Computed values

Crystal & Space group & Functional & Remark & Result \\
\hline
Fm-3m KCl(100) on I4/mcm KN3(001) & - & r²SCAN+rVV10 & - & work of separation 0.285 J/m²; shortest distance across 2.83 Å; interface dipole -0.547 eV \\
WC contact to GaP(100) & - & r2SCAN meta-GGA & - & interface energy 2.48 J/m² \\
Rh(001)/Pb-terminated PbTiO3(100) (tetragonal perovskite structure) interface & - & r²SCAN+rVV10 & this method failed a lab check: a work of adhesion's change between two substrates & work of separation 1.36 J/m²; work of adhesion (at most twice the metal's surface energy) 1.36 J/m²; contact angle 124 degrees \\
monolayer InSe on RuO2(110) & - & r²SCAN+rVV10 with HSE06 band edges & this method failed a lab check: a barrier's change between two contacts, against spectra & electron barrier 1.14 eV; hole barrier 1.27 eV \\
Pd(111) deposited on Ta2C(0001), fit 3 & - & r²SCAN+rVV10 & - & work of separation 5.60 J/m²; shortest distance across 2.47 Å; contact potential 0.340 eV \\
InAs0.9375Sb0.0625–In0.1875Al0.0625Ga0.75Sb heterointerface, coherently strained to (001)-oriented GaSb & - & HSE06 + spin-orbit coupling & - & electron barrier from the first layer into the second 0.857 eV; hole barrier from the first layer into the second -0.551 eV; calculated first layer's gap 0.208 eV; calculated second layer's gap 0.514 eV \\
Fm-3m Ir(100) on P4/nmm WO3(001) & - & r²SCAN+rVV10 & this method failed a lab check: work of separation & work of separation 0.998 J/m² \\
YGa2(10-11)/KNbO3(010) contact & - & r²SCAN+rVV10 with HSE06 band edges & this method failed a lab check: a barrier's change between two metals on one substrate & electron barrier -0.195 eV; hole barrier 3.49 eV \\
Fm-3m CsF(110) on Cmc21 K2S3(100) & - & r²SCAN+rVV10 with HSE06 band edges & - & valence offset (film less substrate) -2.66 eV; conduction offset (film less substrate) 2.32 eV \\
Ca2PbTiO6 & R3 & r2SCAN meta-GGA & - & density 5.41 g/cm³; energy above competing phases 54 meV/atom; cohesive energy 5.52 eV/atom \\
CaI2(0001)/Sr2NI(0001) interface, fit 2 & - & r²SCAN+rVV10 with HSE06 band edges & - & valence offset (film less substrate) -0.919 eV; conduction offset (film less substrate) 0.561 eV \\
P63/mmc MoTe2(0001) on I4/mmm Ca2ZnN2(001) & - & r²SCAN+rVV10 with HSE06 band edges & - & valence offset (film less substrate) -0.498 eV; conduction offset (film less substrate) -0.888 eV \\